LDA gives TiMo₂NbSe₈ (Pmm2, orthorhombic) a calculated band gap of 0.00 eV.
r²SCAN+SOC gives a Se-on-Cl substitution in La₅Sn₃Cl (P6₃/mcm, hexagonal) (1-in-4 replacement) a density of states within about 0.4 eV of the Fermi level of 0.725 states/eV per atom.
PBEsol gives neutral antisite W on the Co sublattice in WRh₂Co (Ama2, orthorhombic) (32-site supercell) a density of states within about 0.4 eV of the Fermi level of 0.771 states/eV per atom, a spin polarisation near the Fermi level of -1.05 % and a largest spin moment on one atom of 0.451 μB.
r2SCAN predicts that a neutral Pt vacancy defect in W₂IrPt (P4/mmm, tetragonal) (36-site supercell) has a mean outward shift of the defect site's first shell of neighbours of -0.044 Å and a largest shift of a host atom of 0.051 Å.
HSE12s gives the (11-20) surface of Sc3Zn2Ga (P-3m1) (7.0 Å film) a calculated band gap of 0.00 eV.
r²SCAN+rVV10 gives a neutral Ni vacancy in Fe2Pd9Ni (P4/mmm) (48-atom cell, from the pure elements) (remark: doubtful: it includes the strain energy of another functional's geometry) a defect formation energy of 1.09 eV.
r²SCAN+SOC gives the (001) facet of PtSbTe (P2₁3, cubic) (film thickness 6.5 Å) (remark: doubtful: it includes the strain energy of another functional's geometry) a surface energy of 0.49 J/m2.
HSE06 predicts that neutral interstitial H in cobalt cyanamide (P6₃/mmc, hexagonal) (32-site supercell) (remark: doubtful) has a net spin moment of the cell of 7 μB and a largest spin moment on one atom of 2.559 μB.
HSE12 gives the (100) facet of K2NiF4-type dibarium stannate (film thickness 10.4 Å) a calculated smallest direct gap of 4.063 eV.
SevenNet-0 (machine-learned potential) gives a neutral Al vacancy defect (next to 6 Al and 6 Ti) in TiAl₂ (I4₁/amd, tetragonal) (Ti-rich limit, 24-atom supercell) a defect formation energy of 1.24 eV.
SevenNet-0 (machine-learned potential) gives CdHg₂Zn₂Te₅ (R3m, rhombohedral) an elastic constant C44 of 9.77 GPa, a Poisson's ratio (Hill average) of 0.366, a longitudinal speed of sound in a polycrystal of 2.809 km/s, a transverse speed of sound in a polycrystal of 1.291 km/s and an elastic Debye temperature of 134.1 K.
r2SCAN predicts that a Zn-on-Al substitution (site 3 of 3) in BaSc₄Al₅ (P4/mmm, tetragonal) (1-in-20 replacement) has a density of states within about 0.4 eV of the Fermi level of 0.552 states/eV per atom.
PBEsol predicts that Mg₂Sc₂MnS₆ (C2/m, monoclinic) has a volume of 18.8 Å³/atom.
HSE12s predicts that the (110) facet of YHfCu₄ (P4/mmm, tetragonal) (film thickness 9.4 Å) has a work function of 3.76 eV.
r2SCAN predicts that the (100) facet of HfMn₂P₂ (I4/mmm, tetragonal) (film thickness 5.7 Å) has a density of states within about 0.2 eV of the Fermi level of 0.495 states/eV per atom, a spin polarisation near the Fermi level of -31.02 % and a largest spin moment on one atom of 3.441 μB.
PBEsol predicts that Zr₄PtGa (I422, tetragonal) has an elastic constant C33 of 165.1 GPa, an elastic constant C44 of 43.61 GPa, a Poisson's ratio (Hill average) of 0.404, a longitudinal speed of sound in a polycrystal of 4.362 km/s, a transverse speed of sound in a polycrystal of 1.748 km/s and an elastic Debye temperature of 218.4 K.
HSE06 gives MgCdO2 (Pmmn) a calculated band gap of 2.56 eV.
HSE12s predicts that the (110) facet of cobaltous chromate (Cmcm, orthorhombic) (film thickness 4.5 Å) has a calculated band gap of 3.58 eV.
PET-MAD-S 1.6 (machine-learned potential) predicts that Sr2Pd2In3 (C2/m) has a shear modulus (Hill average) of 26.44 GPa, a Young's modulus (Hill average) of 68.26 GPa, a Poisson's ratio (Hill average) of 0.291, a longitudinal speed of sound in a polycrystal of 3.589 km/s, a transverse speed of sound in a polycrystal of 1.949 km/s and an elastic Debye temperature of 221.5 K.
PBEsol+D3 predicts that ordered Cs₀.₅K₀.₅S (P6̄2m, hexagonal) has a calculated band gap of 1.52 eV.
optB88-vdW gives a neutral Ti interstitial in HfTiAsP (P63mc) (32-atom cell, from the pure elements) (remark: doubtful: it includes the strain energy of another functional's geometry) a defect formation energy of 2.19 eV.
r2SCAN gives BaInGa₂Ge (C2, monoclinic) (remark: doubtful: it includes the strain energy of another functional's geometry) an energy of formation of -0.42 eV/atom.
r2SCAN predicts that the (100) facet of Zr₂Rh₂Au (P4/mbm, tetragonal) (film thickness 11.0 Å) has a calculated band gap of 0.00 eV.
HSE06 gives a Lu-on-Sc substitution in Sc₃Ir₂Ga₃ (P31m, trigonal) (1-in-9 replacement) a substitution energy of 0.28 eV.